Calculated properties

r²SCAN+rVV10 predicts that the band of the wag of CH2 bonded to two C (one mode per cell) at the reacting site after the step O-H* + Si(nPr)Cl3 → O-Si(nPr)Cl2* + HCl on Q³ α-cristobalite SiO2(101) surface (4.9 SiOH nm⁻²) (simulation cell of 1.6 nm²) (remark: not checked against measurements; the product may have lower forms) has an absolute IR intensity A per cell (E-field perpendicular to the surface) of 0.0 km/mol. GGA-PBEsol gives the band of the bend of SiH bonded to Ge and two Si (2 modes per cell) at the reacting site after the step GeH4(g) → GeH3* + H* (at the two atoms of one dimer (bare Si and bare Ge)) on otherwise H-terminated Si(001)-2×1 (simulation cell of 2.4 nm²) (remark: not checked against measurements; the product may have lower forms) an absolute IR intensity A per cell (E-field perpendicular to the surface) of 0.4 km/mol.